{"formula": "initially bare Si0.5Ge0.5(100), with buckled dimers (p(2×2)), after adsorbing 4.9 F per nm²", "case": "reaction 1/2 F2(g) → F(surface), 1.23 nm² surface cell", "xc": "HSE06//r2SCAN+rVV10", "remark": "r2SCAN+rVV10 missed its lab check on metals; a rebuilt layer, which a real surface needn't reach; one random arrangement of the alloy", "mean reaction energy between zero coverage and this coverage [eV]": -4.37, "average reaction energy from 3.3 per nm² to this coverage [eV]": -3.97}
{"formula": "gas-phase electron-impact dissociative ionization Ir(OAc) + e⁻ → Ir⁺ + OAc + 2e⁻", "xc": "CCSD(T)//ωB97X-D3(BJ)", "remark": "not checked against measurements; a ground state's spin is unsure", "thermodynamic energy threshold E_thr at 0 K [eV]": 11.86}